compound  space group  theory  result
Li2FeGaO4  P2/m  r2SCAN+U  maximum sphere-projected spin moment 4.00 μ_B
half-Heusler NbCoSb  -  DFT-r2SCAN  average Bader charge of Nb 1.09 e; average Bader charge of Co -0.70 e; average Bader charge of Sb -0.39 e